Calculated properties

H-saturated (2×1) dimer surface of Si(100), one H per dimer atom, after 6.8 nm⁻² of H→Cl exchange, one impact of a neutral 25 eV Ar atom, normal incidence, impact parameters 1.95 Å to Cl (1.9 Å above the surface) and 1.23 Å to Si (2.5 Å below), slab at 0 K, depth measured from the topmost host atom, positive inward
functional: r2SCAN molecular dynamics
remark: one trajectory, not a mean
total kinetic energy of the slab atoms after 1.2 fs: 0.00 eV
total kinetic energy of the slab atoms after 7.1 fs: 0.00 eV
total kinetic energy of the slab atoms after 13 fs: 0.01 eV
total kinetic energy of the slab atoms after 19.1 fs: 0.08 eV
total kinetic energy of the slab atoms after 25.5 fs: 0.73 eV
total kinetic energy of the slab atoms after 32.3 fs: 2.37 eV

Si0.5Ge0.5(100)-(2×1), with one Cl on each dimer atom, one impact of a neutral 25 eV Xe atom, incident along the normal, on a line that passes 0.53 Å from Cl 2.0 Å above the top and 1.22 Å from Ge at the top, slab at 0 K, depths below the host's highest atom, negative above it
functional: r2SCAN molecular dynamics
remark: one trajectory, not a mean
total kinetic energy of the slab atoms after 97.4 fs: 11.56 eV
total kinetic energy of the slab atoms after 255.9 fs: 6.60 eV
total kinetic energy of the slab atoms after 423.9 fs: 7.70 eV
total kinetic energy of the slab atoms after 546.9 fs: 5.39 eV
total kinetic energy of the slab atoms after 693.9 fs: 4.92 eV

fluorinated m-HfO<sub>2</sub>(-111) slab with F coverage of 18.3 nm⁻², one impact of a neutral 25 eV Kr atom, incidence normal to the surface, impact site 0.1 Å from the uppermost Hf atom, passing 0.54 Å from F sitting 1.8 Å above the top and 0.10 Å from Hf sitting at the top, target at 0 K, depths relative to the host's topmost atom, positive down
functional: r2SCAN molecular dynamics
remark: one trajectory, not a mean
total kinetic energy of the slab atoms after 1.3 fs: 0.00 eV
total kinetic energy of the slab atoms after 9.8 fs: 0.00 eV
total kinetic energy of the slab atoms after 18.4 fs: 0.10 eV
total kinetic energy of the slab atoms after 29.1 fs: 3.72 eV
total kinetic energy of the slab atoms after 41.1 fs: 10.49 eV
total kinetic energy of the slab atoms after 56.6 fs: 11.79 eV

pristine TiN(100), one impact of a neutral 50 eV Ar atom, incident at 75° from the normal, on a line that passes 1.63 Å from N at the top and 1.45 Å from Ti 0.2 Å below the top, slab at 0 K, depths below the host's highest atom, negative above it
functional: r2SCAN molecular dynamics
remark: one trajectory, not a mean
total kinetic energy of the slab atoms after 26 fs: 0.00 eV
total kinetic energy of the slab atoms after 30.2 fs: 0.00 eV
total kinetic energy of the slab atoms after 59.7 fs: 0.58 eV
total kinetic energy of the slab atoms after 60.5 fs: 0.75 eV
total kinetic energy of the slab atoms after 86.1 fs: 2.91 eV
total kinetic energy of the slab atoms after 121.4 fs: 1.66 eV

(0001) face of β-Si<sub>3</sub>N<sub>4</sub> with 6.0 × 10¹⁴ NH<sub>2</sub>/cm² and 6.0 × 10¹⁴ NH/cm², one impact of a neutral 50 eV Ar atom, incident along the normal, on a line that passes 1.55 Å from H 0.1 Å above the top and 0.40 Å from H 0.8 Å below the top, slab at 0 K, depths below the host's highest atom, negative above it
functional: r2SCAN molecular dynamics
remark: one trajectory, not a mean
total kinetic energy of the slab atoms after 0.8 fs: 0.00 eV
total kinetic energy of the slab atoms after 5 fs: 0.00 eV
total kinetic energy of the slab atoms after 9.2 fs: 0.01 eV
total kinetic energy of the slab atoms after 13.4 fs: 0.20 eV
total kinetic energy of the slab atoms after 17.7 fs: 2.58 eV
total kinetic energy of the slab atoms after 20.3 fs: 6.26 eV

(0001) surface of α-quartz SiO<sub>2</sub> with 9.7 geminal silanols per nm², after 6.3 OH/nm² have been substituted by Cl, one impact of a neutral 50 eV Ar atom, normal incidence, impact parameters 1.52 Å to Cl (0.7 Å above the surface) and 1.33 Å to O (2.2 Å below), slab at 0 K, depth measured from the topmost host atom, positive inward
functional: r2SCAN molecular dynamics
remark: the total energy wasn't well conserved; one trajectory, not a mean
total kinetic energy of the slab atoms after 441.3 fs: 9.33 eV